First-principles data

## (100)-oriented clathrate-I Ba4Au3Si20 surface, Ba3Au2Si4 termination above 2 Si
r2SCAN meta-GGA results
work function: 3.25 eV

## (001)-oriented BaRuRhGe2 surface in I-4m2, No. 119, a half layer of Ba termination above Ge
r2SCAN meta-GGA results
work function: 1.36 eV